According to rev-vdW-DF2, the reaction SiN(CH3)2* + H* → HN(CH3)2* + Si* on Mo/Si-terminated tetragonal MoSi2(110) has a N-Si bond length in the transition state (breaking bond) of 2.05 angstrom, a r(N···H) of the newly forming bond in the transition structure of 1.38 angstrom, a TS imaginary mode frequency with a frozen slab (absolute value) of 1118 cm⁻¹, a net Bader charge of the adsorbate at the transition state of -0.04 e and a ZPVE correction to the forward barrier height of -0.01 eV.
According to rev-vdW-DF2, the reaction [CH3][N]1[Si]2[N]([CH3])[C]12[CH3]* → cyclo[C(CH3)(NCH3)N(CH3)Si]* on Ru(10-11) (remark: further bonds break past the saddle) has a N-Si bond length in the transition state (breaking bond) of 2.21 angstrom, a TS imaginary mode frequency with a frozen slab (absolute value) of 72 cm⁻¹, a net Bader charge of the adsorbate at the transition state of 0.50 e and a ZPVE correction to the forward barrier height of -0.01 eV.
At the rev-vdW-DF2 level, the formation of iPr-amd* and SiI₂* from SiI₂N(C(CH₃)(NCH(CH₃)₂))(CH(CH₃)₂)* on the NiSi₂(111) surface terminated by Si atoms (iPr-amd: N,N'-diisopropylacetamidinate) (remark: a reactant or product has no intact minimum; further bonds break past the saddle) shows a N-Si bond length in the transition state (breaking bond) of 2.54 angstrom, a TS imaginary mode frequency with a frozen slab (absolute value) of 75 cm⁻¹, a net Bader charge of the adsorbate at the transition state of -0.73 e and a ZPVE correction to the forward barrier height of -0.05 eV.
According to rev-vdW-DF2, the elementary step SiF₂N(CH₃)₂* → N(CH₃)₂* + SiF₂* on Ni-terminated δ-phase Ni₂Si(100) (b < a < c setting) has a N-Si bond length in the transition state (breaking bond) of 2.64 angstrom, a TS imaginary mode frequency with a frozen slab (absolute value) of 234 cm⁻¹, a net Bader charge of the adsorbate at the transition state of -0.02 e and a ZPVE correction to the forward barrier height of -0.08 eV.